Computed values

Tl2Ti(BO3)2 (R-3m) | r²SCAN+rVV10 | shortest B–O distance: 1.37 angstrom | shortest Ti–O distance: 1.95 angstrom | shortest Tl–O distance: 2.81 angstrom